Computed values

Within HSE06-D3(BJ)//r2SCAN+rVV10, the reaction Y-O-H* + TiCl4 → Y-O-TiCl3* + HCl (next cycle's ligand exchange; following O-H* + YCp3 → O-Y(C5H5)2* + CpH and then O-Y(C5H5)2* + H2O → O-Y(C5H5)(OH)* + CpH and then O-Y(C5H5)(OH)* + H2O → O-Y(OH)2* + CpH; the grafted Y is bonded to three O and one OH of the surface) on (101)-oriented alpha-cristobalite SiO2 with a silanol number of 4.9 OH/nm2 (all single silanols) (calculated in a cell of 1.63 square nanometers) (remark: not checked against measurements; a surface group had already gained or lost an atom, unlike in the equation; the starting fragment isn't quite the equation's) is found to have an adsorption energy before reaction (negative if bound) of -2.07 eV, a reaction energy (from the separated reactants to the separated products) of -1.11 eV, a reaction energy (from the separated reactants to the separated products, at the best site found) of -1.23 eV, a reaction energy (from the separated reactants to the adsorbed products, before desorption) of -1.51 eV and a desorption energy of the gaseous product of 0.40 eV.

Within HSE06-D3(BJ)//r2SCAN+rVV10, the ligand transfer F* + AlCl(CH3)2 → CH3* + AlFCl(CH3), which hands CH3 to a top Al atom (originally bonded to 6 F; already with 1 CH3 in place of as many F) on α-AlF3(01-12) at its sixfold site (1.92 nm² cell) (remark: not checked against measurements) is found to have an adsorption energy before reaction (negative if bound) of -2.10 eV, a reaction energy (from the separated reactants to the adsorbed products, before desorption) of -0.44 eV and a reaction energy (from the separated reactants to the separated products, in the surface's lowest form found) of 1.07 eV.

Within HSE06-D3(BJ)//r2SCAN+rVV10, the etch step (*Ge)2(*SiH)Ge• + CCl4(g) → (*Ge)2(*SiH)GeCl + CCl3(g) (the dangling bond taking Cl from CCl4) on hydrogen-passivated Si0.5Ge0.5(100)-2×1 surface with a single H bonded to every dimer atom (computational cell spanning 1.22 nm² in the surface plane) (remark: not checked against measurements; one random arrangement of the alloy) is found to have an adsorption energy before reaction (negative if bound) of -0.38 eV, a reaction energy (from the separated reactants to the separated products) of -0.96 eV, a reaction energy (from the separated reactants to the adsorbed products, before desorption) of -1.24 eV and a desorption energy of the gaseous product of 0.28 eV.

The etch step (*Si)3SiI + I(g) → (*Si)2SiI2 + *Si• (I• breaking the Si-Si back bond) on Si(111) with every top Si atom bearing a single H (simulation cell with a 1.15 nm² cross-section parallel to the surface) was studied in HSE06-D3(BJ)//r2SCAN+rVV10 with a ωB97M-V cluster correction (remark: not checked against measurements; without the halogen atom's spin-orbit coupling), where its adsorption energy before reaction (negative if bound) equals -0.35 eV.

Within ωB97M-V//r2SCAN+rVV10, the reaction O-AlEt2* + H2O2 → O-AlEt(OEt)* + H2O (oxidant's insertion; following O-H* + AlEt3 → O-AlEt2* + C2H6; the grafted Al is bonded to one O and one OH of the surface) on (0001)-oriented α-Al2O3 with a hydroxylated surface, 15.3 bridge-bonded OH per nm² (cell cross-section 1.37 nm² parallel to the surface) (remark: not checked against measurements) is found to have an adsorption energy before reaction (negative if bound) of -0.78 eV, a reaction energy (from the separated reactants to the separated products) of -4.50 eV, a reaction energy (from the separated reactants to the adsorbed products, before desorption) of -4.93 eV and a desorption energy of the gaseous product of 0.44 eV.

Within rev-vdW-DF2//r2SCAN+rVV10, the ligand transfer O* + Htfac → O-H* + tfac* (tfac = trifluoroacetylacetonate), which hands tfac to a top Hf atom (originally bonded to 5 O) on bare a-HfO2 slab (simulation cell with a 1.19 nm² cross-section parallel to the surface) (remark: not checked against measurements; one patch of a glass that a learned potential made) is found to have an adsorption energy before reaction (negative if bound) of -1.47 eV and a reaction energy (from the separated reactants to the product) of -2.75 eV.

Within ωB97M-V//r2SCAN+rVV10, the ligand transfer F* + AlCl(CH3)2 → Cl* + AlF(CH3)2, which hands Cl to a top Hf atom (originally bonded to 6 F) on HfF4(-111) (1.78 nm² cell) (remark: not checked against measurements) is found to have an adsorption energy before reaction (negative if bound) of -1.70 eV, a reaction energy (from the separated reactants to the separated products) of -0.02 eV, a reaction energy (from the separated reactants to the adsorbed products, before desorption) of -1.67 eV and a desorption energy of the gaseous product of 1.65 eV.

The etch step (*Ge)(*GeH)2Ge(CH3) + HCl(g) → (*Ge)(*GeH)GeCl(CH3) + *GeH2 (HCl breaking the Ge-Ge chain bond) on H-covered Ge(110) with one adatom bound to each topmost Ge (computational cell spanning 1.36 nm² in the surface plane) was studied in RPBE//r2SCAN+rVV10 (remark: not checked against measurements), where its adsorption energy before reaction (negative if bound) equals 0.07 eV, its reaction energy (from the separated reactants to the product) equals 1.65 eV and its reaction energy (from the separated reactants to the product, at the best site found) equals 1.61 eV.

The etch step *ZnF + HF(g) → *ZnF-F + H (on 1 O), where F is shared with Zn (HF splitting its H-F bond; once the site has reacted with 1 HF) on clean w-ZnO(10-10) (computational cell spanning 1.34 nm² in the surface plane) was studied in rev-vdW-DF2//r2SCAN+rVV10 (remark: not checked against measurements), where its adsorption energy before reaction (negative if bound) equals -1.00 eV, its reaction energy (from the separated reactants to the product) equals -0.93 eV and its energy of the same dissociation (from the separated reactants to its lowest product found, which may be bonded otherwise than in the equation) equals -1.05 eV.

Within HSE06-D3(BJ)//r2SCAN+rVV10 with a ωB97M-V cluster correction, the etch step (*N)2(*NH)Si(SH) + HF(g) → (*N)2(*NH)SiF + H2S(g) (HF replacing SH) on (0001) surface of β-Si3N4 terminated by NH2 (6.0 nm⁻²) and NH (6.0 nm⁻²) (computational cell spanning 1.50 nm² in the surface plane) (remark: not checked against measurements) is found to have an adsorption energy before reaction (negative if bound) of -0.69 eV.

Within ωB97M-V//r2SCAN+rVV10, the ligand transfer F* + CH3COCl → Cl* + CH3COF, which hands Cl to a top Zr atom (originally bonded to 6 F) on β-ZrF4(100) (1.54 nm² cell) (remark: not checked against measurements) is found to have an adsorption energy before reaction (negative if bound) of -1.35 eV, a reaction energy (from the separated reactants to the separated products) of 0.05 eV, a reaction energy (from the separated reactants to the adsorbed products, before desorption) of -0.44 eV and a desorption energy of the gaseous product of 0.48 eV.